Computed values

Within rVV10, a 2D sheet of Bi3 S2 Sb1 Te4 (Pm, monoclinic) (layer number N = 1) is found to have an energy of cleavage of 0.42 J m-2.

Within PBEsol, Cu1 La1 Zr1 (Cmcm, orthorhombic) is found to have a mean atomic volume of 22.3 Å³/atom.

Cd1 Hg1 Se3 Zn1(010) (Cm, monoclinic) (film 10.5 angstroms in thickness) was studied in optB86b-vdW, where its calculated direct gap E_g,dir equals 0.916 eV.

Within optB88-vdW, the Hf_Nb defect in Nb1 Te5 (Cmcm, orthorhombic) (1 out of 6) (remark: doubtful: the cells may differ in a second way, such as a distortion that only some of them made, so their differences needn't come from the stated change) is found to have a near-Fermi-level density of states (DOS, window half-width ≈ 0.4 eV) of 0.384 states/eV per atom.

Within r2SCAN+SOC, the Ga_Cu defect in Cu1 Pt7 (Fm-3m, cubic) (1 out of 4) (remark: doubtful: it includes the strain energy of another functional's geometry) is found to have a ΔE_sub of -1.19 eV.

The V_Cl (q = 0) defect in Br1 Cd1 Cl2 Cs1 (P4/mmm, tetragonal) (40-atom supercell) was studied in HSE06 (remark: doubtful: the k-mesh, or the interpolation on it, may be too coarse), where its calculated maximum bandgap in the neighbourhood of the Fermi energy equals 2.493 eV.

Within HSE06, the S_Br defect (next to 2 Th) in a sheet of Br6 Sr1 Th1 (1 out of 24) is found to have a cell parameter a of 4.341 Å, a unit-cell parameter b of 9.259 Å, a separation of the outermost nuclei along the surface normal of 9.841 Å, a ⟨d_NN⟩ (dopant site, 2-fold coordination) of 2.828 Å and a relative change in area per atom of -1.204 %.

Within r2SCAN, Al6 Hf3 Ti4 Zr1 (Imm2, orthorhombic) is found to have a near-Fermi-level density of states (DOS, window half-width ≈ 0.4 eV) of 0.563 states/eV per atom and a mixing energy relative to Hf2Ti2Al3 and Zr2Ti2Al3 in the P6/mmm structure of 0.532 meV/atom.

The S_i (q = 0) defect in Rh3 S8 (R-3, rhombohedral) (33-atom supercell) was studied in PBEsol, where its near-Fermi-level density of states (DOS, window half-width ≈ 0.4 eV) equals 0.378 states/eV per atom.

Within r2SCAN, the (110) surface of Ti3TaCoAl5 (P4mm) (5.9 Å film) is found to have a mean nearest-neighbour distance of 2.667 Å, a z_max − z_min of the slab's atomic positions of 4.094 Å and a minimum nearest-neighbour distance of 2.388 Å.

Within PBEsol, Al2 Ni4 Sc1 Ti1 (P4/mmm, tetragonal) is found to have a near-Fermi-level density of states (DOS, window half-width ≈ 0.4 eV) of 0.675 states/eV per atom.

Within PBEsol, a slab cut parallel to the (100) plane of Ni1 Pt3 (~8 Å thick, outermost Ni replaced by W) is found to have a near-Fermi-level density of states (DOS, window half-width ≈ 0.2 eV) of 1.115 states/eV per atom.

Within PBEsol+DMFT, the Nb_In defect (site 1 of 2) in super-Cmcm InSb (1 out of 12) is found to have a max. long-lived d moment (PM state) of 0.882 μ_B and a largest instantaneous d-shell moment m_inst of 1.983 μ_B.

Within HSE12s, Al1 Pd1 Zr2(110) (P4/mmm, tetragonal) (film 10.6 angstroms in thickness) is found to have a calculated energy band gap of 0.00 eV.

The Sn_Zr defect in Th3P4-type Zr3N4 (1 out of 12) was studied in LDA, where its calculated maximum bandgap in the neighbourhood of the Fermi energy equals 0.951 eV and its calculated gap between the highest occupied and lowest unoccupied levels equals 0.951 eV. Experimentally, undoped Zr3N4 (cubic (c-Zr3N4), I-43d) has a band gap of 1.6 eV.

Within LDA, Pd1 Pt4 Zn5(110) (P4/mmm, tetragonal) (film 4.0 angstroms in thickness) is found to have a work function of 5.15 eV.